Computed values

At the r²SCAN level, RbCdPO4 (space group #11) shows a 2p orbital population per O atom (occupied states) of 5.1 and a barycentre of the filled part of the O 2p band referenced to the valence band edge Ev of -2.37 eV.
At the r²SCAN level, BaNpO4(OH)·H2O (space group #2) shows a 2p orbital population per O atom (occupied states) of 4.7, a barycentre of the filled part of the O 2p band referenced to the valence band edge Ev of -2.29 eV, a 1s orbital population per H atom (occupied states) of 0.3 and a barycentre of the filled part of the H 1s band referenced to the valence band edge Ev of -6.40 eV.
According to r²SCAN, Ca3Rh7Ga2 (space group #166) has a 4d orbital population per Rh atom (occupied states) of 8.5, a mean energy of the filled rhodium 4d states measured from the Fermi level of -2.29 eV, a 4s orbital population per Ga atom (occupied states) of 1.2, a mean energy of the filled gallium 4s states measured from the Fermi level of -6.93 eV, a 4p orbital population per Ga atom (occupied states) of 2.1 and a mean energy of the filled gallium 4p states measured from the Fermi level of -3.45 eV.
According to r²SCAN, Y4CuPSe2 (space group #10) has a 4p orbital population per Se atom (occupied states) of 4.6 and a mean energy of the filled selenium 4p states measured from the Fermi level of -4.55 eV.